Simulation summary

| Formula | Symmetry | Case | Functional | Remark | Activation energy for net-transport (non-tracer) diffusion of whole formula units in the basal plane at 300 °C [eV] | Common logarithm of the basal-plane net-transport diffusivity (not the tracer value) of whole formula units in cm²/s at 100 °C | Common logarithm of the basal-plane net-transport diffusivity (not the tracer value) of whole formula units in cm²/s at 300 °C | Common logarithm of the basal-plane net-transport diffusivity (not the tracer value) of whole formula units in cm²/s at 400 °C |
|---|---|---|---|---|---|---|---|---|
| Al3Hf intermetallic | I4/mmm | D0_22 structure, 0.2 at.% excess Al | RPBE + transition-state theory with r2SCAN vibrations | the same calculation in r2SCAN missed its lab check on diffusion in compounds; a lower path may exist | 2.95 | -42.0 | -28.3 | -24.4 |